DFT-PBEsol run on HfZrPd2Sn2 (space group P-4m2), 1 + 1 superlattice finished: cell volume per atom = 21 Å³/atom
DFT-PBEsol run on HfZrV2Si2Ge2 (space group Pmm2, No. 25), 2/2 SL finished: D(E) averaged from about 0.4 eV below to about 0.4 eV above EF = 0.796 states/eV per atom
SevenNet-l3i5 (machine-learned potential) run on Li2VSeS (space group Cmm2), 2 + 2 superlattice finished: Voigt–Reuss–Hill shear modulus = 17.26 GPa, Hill Young's modulus EH = 45.22 GPa
GFN1-xTB (tight binding) run on Ga4PAs2Sb (space group Amm2, No. 38) finished: cell volume per atom = 25 Å³/atom
rev-vdW-DF2 run on Sn2Ge2TeSSe2 (space group Pm), 2 + 2 superlattice finished: cell volume per atom = 26 Å³/atom
DFT-PBEsol run on Mg2SnGeO6 (space group Pm, No. 6), 2/2 SL finished: Ge–neighbour distance averaged over the 4 closest atoms = 1.854 Å, Sn–neighbour distance averaged over the 4 closest atoms = 2.041 Å
rev-vdW-DF2 run on PbGeZn2O4 (space group P4mm, No. 99), 2/2 SL finished: ρ_calc = 6.140 g/cm3, mean nearest-neighbour distance = 2.068 Å, cell parameter a = 3.912 Å, unit-cell parameter c = 16.77 Å, Pb–neighbour distance averaged over the 4 closest atoms = 2.324 Å, Ge–neighbour distance averaged over the 4 closest atoms = 2.170 Å
DFT-PBEsol run on InAlAs2 (space group Pmc21) finished: ρ_calc = 4.782 g/cm3, mean nearest-neighbour distance = 2.499 Å, cell parameter a = 4.143 Å, b lattice parameter = 7.171 Å, unit-cell parameter c = 6.816 Å, In–neighbour distance averaged over the 4 closest atoms = 2.621 Å
SevenNet-l3i5+D3(BJ) (machine-learned potential) run on Cd2Zn2TeSe2S (space group R3m, No. 160), 1/1 SL finished: ΔEf = -0.5 eV atom⁻¹
DFT (LDA) run on SnSiGe2 (space group P-4m2, No. 115) (remark: doubtful: it includes the strain energy of another functional's geometry) finished: ΔEf = 0.1 eV atom⁻¹
PET-OMat-S (machine-learned potential) run on Al2MnNi (space group P4/mmm, No. 123) finished: ΔEf = -0.5 eV atom⁻¹
PET-MAD-S 1.6+D3(BJ) (machine-learned potential) run on BaSrF4 (space group P4/nmm, No. 129), 2/2 SL finished: cell volume per atom = 18 Å³/atom
DFT (r2SCAN) run on vacancy-ordered double perovskite cesium hexabromostannate (remark: doubtful) finished: hole effective mass (harmonic mean over directions) = 1.310 m₀
rev-vdW-DF2 run on MoTe2 (molybdenum ditelluride), free-standing 2D crystal finished: ΔEf = -0.2 eV atom⁻¹
MACE-MPA-0 (machine-learned potential) run on HfZr3C2N2 (space group Pmm2, No. 25), 2/2 SL finished: bulk modulus B = 260 GPa
DFT-PBEsol run on Zn4TeSeS2 (space group Cm), 1 + 1 superlattice finished: cell volume per atom = 22 Å³/atom
PET-OMAD-S (machine-learned potential) run on Sc2InN3 (space group Immm) finished: ΔEf = -1.3 eV atom⁻¹
DFT-PBE run on PtAu (space group P4/mmm, No. 123), 1/1 SL finished: cell volume per atom = 17 Å³/atom
DFT-PBEsol run on Cs2V2I3Br3 (space group P-3m1, No. 164), 2/2 SL (remark: not the ground state) finished: magnetic moment per atom = 0.6 Bohr magnetons per atom
PBE+D3(BJ) run on Bi2S3 (bismuth(III) sulfide), free-standing 2D crystal finished: conduction band minimum below the vacuum level = 5.3 eV
HSEsol run on InSe (indium monoselenide), free-standing 2D crystal, bilayer, 180° twist, Se on top of Se finished: conduction band minimum below the vacuum level = 4.4 eV
PET-OMAD-S (machine-learned potential) run on InGaSe2 (space group Pmn21, No. 31) finished: bulk modulus B = 29 GPa
PET-OMat-S (machine-learned potential) run on CsSnIClBr (space group Pmmm), 1 + 1 superlattice finished: ΔEf = -1.3 eV atom⁻¹
PBEsol+D3 run on Mg2SSe (space group R3m, No. 160) (remark: doubtful: it includes the strain energy of another functional's geometry) finished: ΔEf = -1.4 eV atom⁻¹
DFT-PBE run on Co6AgIr (space group P-3m1, No. 164), 2/2 SL finished: D(E) averaged from about 0.4 eV below to about 0.4 eV above EF = 1.097 states/eV per atom, spin polarisation near the Fermi level = -45.60 %, largest on-site spin moment = 1.727 μ_B
AM05 run on LaAg2 (space group P6/mmm, No. 191) finished: cell volume per atom = 23 Å³/atom
r2SCAN+rVV10 run on WMoSeSTe2 (space group P3m1, No. 156), 1/1 SL finished: hole effective mass (harmonic mean over directions) = 0.981 m₀
rev-vdW-DF2 run on WSe2 (tungsten diselenide), free-standing 2D crystal finished: calculated band gap = 1.6 eV
DFT-PBEsol run on SnGeO4 (space group P-421m, No. 113) finished: cell volume per atom = 11 Å³/atom
PBE+D3(BJ) run on TaSSe, free-standing 2D crystal, bilayer, parallel stacking, Se over Ta finished: cell parameter a = 3.368 Å, mean nearest-neighbour distance = 2.512 Å, separation of the outermost nuclei along the surface normal = 9.400 Å, center-to-center interlayer distance = 6.151 Å
DFT (LDA) run on ZrSSe, free-standing 2D crystal (remark: doubtful) finished: ionisation energy = 5.9 eV
vdW-DF-C09 run on CrPCl, free-standing 2D crystal, double layer, interlayer rotation 180°, P at the Cl top site finished: largest on-site spin moment = 2.443 μ_B